First-principles data

| crystal | symmetry | theory | crystallographic density Dx [g cm⁻³] | mean NN distance [angstrom] | a-axis length [angstrom] | b [angstrom] | average O nearest-neighbor distance [angstrom] | average S nearest-neighbor distance [angstrom] |
|---|---|---|---|---|---|---|---|---|
| RbScC2S4O2 | P-1 | DFT-r2SCAN | 2.574 | 1.739 | 5.387 | 5.495 | 1.253 | 1.743 |